| Formula | Space group | Functional | Result |
|---|---|---|---|
| Ra3Sn2S7(100) surface | P21/c, No. 14 | r2SCAN+rVV10 | ionization potential 5.5 eV |
| ScPtCu2(221) surface | P4/mmm, No. 123 | DFT (r2SCAN) | surface energy 1.2 J/m² |
| Zn2Sb2O7 | C2/c, No. 15 | DFT (r2SCAN) | energy of formation -1.4 eV per atom |
| hexagonal YGaO3 | P63cm, No. 185 | hybrid DFT (HSE06) | least vertical distance from the electrons' band to the next, near its edge, in HSE06, up to 5 eV 1.00 eV |
| ZnTeO4 | P21/c, No. 14 | DFT (r2SCAN) | density 6.30 g/cm³; energy above competing phases -23 meV/atom; cohesive energy 3.77 eV/atom |
| Sr16RuV7O32 | P4/mmm, No. 123 | r2SCAN+U | energy of formation -2.9 eV per atom |
| MoZn5(010) surface | Cmmm, No. 65 | DFT (r2SCAN) | surface energy 1.4 J/m² |
| Ce4OsGa | C2/c, No. 15 | r2SCAN+rVV10 | volume 23 Å³ per atom |